We ran r2SCAN on Fe6V7 (10-11) (space group R-3m, No. 166) (11.9 Å thick film) (remark: doubtful) and found that its electronic density of states near the Fermi level (within about 0.2 eV) is 0.920 states/eV per atom, its DOS spin polarization near EF is 4.75 % and its largest local spin magnetic moment μ_spin is 3.100 Bohr magnetons.
We ran r2SCAN on AlFeMgO4 (space group Imma, No. 74) and found that its unit-cell edge length a is 5.764 Å, its b-axis length is 5.811 Å and its c-axis lattice parameter is 8.228 Å.
We ran PBEsol on a neutral Hg-on-Te antisite defect (site 6 of 6) in Hg5CdTe6 (space group P1, No. 1) (24-atom supercell, elemental reference states) and found that its formation enthalpy is 1.30 eV.
We ran rev-vdW-DF2 on a neutral Ba vacancy in In2YBa (space group P4/mmm, No. 123) (32-atom supercell) and found that its electronic density of states near the Fermi level (within about 0.4 eV) is 0.682 states/eV per atom.